Within DFT (r2SCAN), the Si-Cl pair (Si on Mo's site and Cl on Mo's site) in Mo [Im-3m] (108-site supercell, 3.58 Å apart, on lattice sites 3.15 Å apart, sharing no host neighbours) is found to have a shortest Cl-Mo interatomic distance of 2.51 Å and an off-centre shift of chlorine relative to its lattice site of 0.41 Å.